| Crystal | Symmetry | Case | Method | Result |
|---|---|---|---|---|
| intermetallic Pt$_{7}$Ni$_{4}$ | P$\bar{1}$ | - | TM | spin polarisation in the vicinity of the Fermi level -42.48 %; maximum site-projected spin moment 0.896 Bohr magnetons |
| Sc2Rh4ZnAl | R-3m | - | HSE06 | DOS near E$_{F}$ (about ±0.2 eV) 0.254 states/eV per atom |
| InSbS$_{2}$ | C2/m | - | HSE06 | average distance from the S site to its 4 nearest neighbors 2.699 Å |
| thortveitite (scandium pyrosilicate) | - | P = 10 GPa | G0W0+BSE | median optical excitation energy 11.15 eV |